In dangling bond (back-bonded to two P and one O) near the Al2O3/In-terminated InP(001) interface, 0.5 Å into the InP from interface 1, the upper cation-terminated (001) face of InP against Al2O3, total charge 0, reaction: In-H → bare In + H on a nearby anion
functional: RPBE + transition-state theory with a kT/h prefactor
remark: one path at one site in one model; not checked against measurements
lg(kf/s⁻¹), ZPE-corrected, at 125 °C: 2.5
lg(kf/s⁻¹), ZPE-corrected, at 400 °C: 7.0
log10(k_rev/s⁻¹) with zero-point energy correction at 125 °C: 10.4
log10(k_rev/s⁻¹) with zero-point energy correction at 400 °C: 11.7

a C dangling bond (backed by three Si) near the interface of SiO2 on the polar faces of 4H-SiC (model 3), 0.8 Å into the 4H-SiC from interface 2, the C face, (000-1), of 4H-SiC against SiO2, total charge +1, reaction: C-H + H on an anion → bare C + H2
functional: r2SCAN + transition-state theory with a kT/h prefactor
remark: one path at one site in one model; the same calculation in HSE06 missed its lab check
lg(kf/s⁻¹), ZPE-corrected, at 125 °C: -11.4
lg(kf/s⁻¹), ZPE-corrected, at 400 °C: -1.3

Si dangling bond (Si₂Ge back-bonds) near the interface of SiO2 with Si0.5Ge0.5(001) strained to the Si lattice, 0.8 Å into the Si0.5Ge0.5 from interface 2, total charge 0, reaction: Si-H + H2O → Si-OH + H2
functional: RPBE + transition-state theory with a kT/h prefactor
remark: one path at one site in one model; not checked against measurements
lg(kf/s⁻¹), ZPE-corrected, at 125 °C: 0.7
lg(kf/s⁻¹), ZPE-corrected, at 400 °C: 5.9
log10(k_rev/s⁻¹) with zero-point energy correction at 125 °C: -3.3
log10(k_rev/s⁻¹) with zero-point energy correction at 400 °C: 3.6

an O dangling bond (backed by one Ge) near the interface of GeO2 on Ge(110), 1.8 Å into the amorphous GeO2 from interface 1, total charge 0, reaction: O-H → bare O + H in a nearby bond
functional: RPBE + transition-state theory with a kT/h prefactor
remark: one path at one site in one model; not checked against measurements
lg(kf/s⁻¹), ZPE-corrected, at 125 °C: -20.1
lg(kf/s⁻¹), ZPE-corrected, at 400 °C: -6.4
log10(k_rev/s⁻¹) with zero-point energy correction at 125 °C: 3.9
log10(k_rev/s⁻¹) with zero-point energy correction at 400 °C: 7.8

an O vacancy near the interface of amorphous SiO2 on β-Ga2O3(-201), 6.1 Å into the β-Ga2O3 from interface 1, total charge +1, reaction: H in the O vacancy → the vacancy + H on a nearby anion
functional: r2SCAN + transition-state theory with a kT/h prefactor
remark: one path at one site in one model; not checked against measurements
lg(kf/s⁻¹), ZPE-corrected, at 125 °C: -8.2
lg(kf/s⁻¹), ZPE-corrected, at 400 °C: 0.6
log10(k_rev/s⁻¹) with zero-point energy correction at 125 °C: 3.3
log10(k_rev/s⁻¹) with zero-point energy correction at 400 °C: 7.5

model 2 of the a-HfO2/a-SiO2 interface with a nearby oxygen vacancy, 1.2 Å into the amorphous SiO2 from interface 1, total charge 0, reaction: Si-Si + H2 → Si-H + H-Si
functional: r2SCAN + transition-state theory with a kT/h prefactor
remark: one path at one site in one model; an end point may not be fully relaxed; may include a change elsewhere in the stack; not checked against measurements
lg(kf/s⁻¹), ZPE-corrected, at 125 °C: -18.9
lg(kf/s⁻¹), ZPE-corrected, at 400 °C: -5.7

(Al2Ga)≡N• dangling bond near the Si3N4/polar Al0.25Ga0.75N interfaces, 0.8 Å into the Al0.25Ga0.75N from interface 2, the N face, (000-1), of Al0.25Ga0.75N against Si3N4, total charge 0, reaction: N-H → bare N + H on a nearby anion
functional: HSE06 + transition-state theory with a kT/h prefactor
remark: one path at one site in one model; not checked against measurements
lg(kf/s⁻¹), ZPE-corrected, at 125 °C: 3.7
lg(kf/s⁻¹), ZPE-corrected, at 400 °C: 7.7
log10(k_rev/s⁻¹) with zero-point energy correction at 125 °C: 4.6
log10(k_rev/s⁻¹) with zero-point energy correction at 400 °C: 8.2

regular (non-defect) O atom near the HfO2-on-Si(001) interface, 0.0 Å into the Si from interface 1, the upper (001) face of Si against HfO2, total charge +1, reaction: H in a bond of the channel → H on the interface's O
functional: r2SCAN + transition-state theory with a kT/h prefactor
remark: one path at one site in one model; an end point may not be fully relaxed; not checked against measurements
lg(kf/s⁻¹), ZPE-corrected, at 125 °C: -7.7
lg(kf/s⁻¹), ZPE-corrected, at 400 °C: 1.0

Si DB with N_2O backbonding near the Si4O5N2/Si(001) interface, 1.9 Å into the amorphous Si4O5N2 from interface 1, total charge 0, reaction: Si-H + H2S → Si-SH + H2
functional: r2SCAN + transition-state theory with a kT/h prefactor
remark: one path at one site in one model; an end point may not be fully relaxed; not checked against measurements
lg(kf/s⁻¹), ZPE-corrected, at 125 °C: -13.9
lg(kf/s⁻¹), ZPE-corrected, at 400 °C: -2.7

a regular Si-O bond near the interface of SiO2 on Si(001), 0.5 Å into the Si from interface 1, total charge 0, reaction: Si-O + H2 → Si-H + H-O
functional: r2SCAN+rVV10 + transition-state theory with a kT/h prefactor
remark: one path at one site in one model; not checked against measurements
lg(kf/s⁻¹), ZPE-corrected, at 125 °C: -13.6
lg(kf/s⁻¹), ZPE-corrected, at 400 °C: -2.5
log10(k_rev/s⁻¹) with zero-point energy correction at 125 °C: 0.8
log10(k_rev/s⁻¹) with zero-point energy correction at 400 °C: 6.0

V_O near the SiO2/GaN interface on the polar faces of GaN, 1.1 Å into the amorphous SiO2 from interface 2, the N face, (000-1), of GaN against SiO2, total charge 0, reaction: Si-Si + H2 → Si-H + H-Si
functional: HSE06 + transition-state theory with a kT/h prefactor
remark: one path at one site in one model; not checked against measurements
lg(kf/s⁻¹), ZPE-corrected, at 125 °C: -19.8
lg(kf/s⁻¹), ZPE-corrected, at 400 °C: -6.2
log10(k_rev/s⁻¹) with zero-point energy correction at 125 °C: -9.1
log10(k_rev/s⁻¹) with zero-point energy correction at 400 °C: 0.1

an O vacancy near the interface of SiO2 on Si0.75Ge0.25(001) strained to Si, 0.9 Å into the Si0.75Ge0.25 from interface 1, total charge 0, reaction: Si-Si + HCl → Si-Cl + H-Si
functional: r2SCAN+rVV10 + transition-state theory with a kT/h prefactor
remark: one path at one site in one model; an end point may not be fully relaxed; more than one step, with one saddle converged; not checked against measurements
lg(kf/s⁻¹), ZPE-corrected, at 125 °C: 7.6
lg(kf/s⁻¹), ZPE-corrected, at 400 °C: 10.0
log10(k_rev/s⁻¹) with zero-point energy correction at 125 °C: -6.8
log10(k_rev/s⁻¹) with zero-point energy correction at 400 °C: 1.5

regular Ga–O bond, near-interface, Al2O3 on Al0.25Ga0.75N(0001), 0.1 Å into the amorphous Al2O3 from interface 1, the Ga face, (0001), of Al0.25Ga0.75N against Al2O3, total charge 0, reaction: Ga-O + H2 → Ga-H + H-O
functional: HSE06 + transition-state theory with a kT/h prefactor
remark: one path at one site in one model; not checked against measurements
lg(kf/s⁻¹), ZPE-corrected, at 125 °C: 1.8
lg(kf/s⁻¹), ZPE-corrected, at 400 °C: 6.6
log10(k_rev/s⁻¹) with zero-point energy correction at 125 °C: 7.1
log10(k_rev/s⁻¹) with zero-point energy correction at 400 °C: 9.7

Ga dangling-bond centre with two As and one O neighbours near the interface of Al2O3 and cation-terminated In0.5Ga0.5As(001), 0.5 Å into the In0.5Ga0.5As from interface 1, the upper cation-terminated (001) face of In0.5Ga0.5As against Al2O3, total charge 0, reaction: Ga-H + HF → Ga-F + H2
functional: r2SCAN+rVV10 + transition-state theory with a kT/h prefactor
remark: one path at one site in one model; not checked against measurements
lg(kf/s⁻¹), ZPE-corrected, at 125 °C: 8.8
lg(kf/s⁻¹), ZPE-corrected, at 400 °C: 10.7
log10(k_rev/s⁻¹) with zero-point energy correction at 125 °C: -0.1
log10(k_rev/s⁻¹) with zero-point energy correction at 400 °C: 5.5

near-interface Si dangling bond with three Si back-bonds at HfSiO4/Si(001), 0.6 Å into the Si from interface 1, the upper (001) face of Si against HfSiO4, total charge +1, reaction: Si-H + H on an anion → bare Si + H2
functional: HISS + transition-state theory with a kT/h prefactor
remark: one path at one site in one model; the H2 is bound to the site; the reactants have a lower arrangement; the same calculation in HSE06 missed its lab check
lg(kf/s⁻¹), ZPE-corrected, at 125 °C: 4.9
lg(kf/s⁻¹), ZPE-corrected, at 400 °C: 8.4